PBEsol predicts that triclinic Cd1 Na2 S3 Se1 Sn1 [P1] has an electron effective mass of 0.27 electron masses.
Stillinger-Weber (force field) predicts that monoclinic Hg2 S3 Zn1 [Cc] has a bulk modulus of 71 GPa.
PBEsol gives cubic Ag1 In1 Mg1 Pt1 [F-43m] a formation energy of -0.45 eV per atom.
HSE06 gives CsSrH2F [P4/mmm] a calculated band gap of 3.77 eV.